With DFT-PBEsol, we obtain for a neutral As vacancy (site 1 of 4) in InGaAs2 (R3) (32-atom cell) (remark: doubtful) a net μ$_{spin}$ per cell of 0.297 μB and a maximum atom-resolved spin moment of 0.016 μB. With vdW-DF-C09, we obtain for a (110) slab of Co$_{4}$Pt$_{4}$Ni (I4/mmm) (11.2 Å thick film) a magnetic moment of 1.07 μB/atom.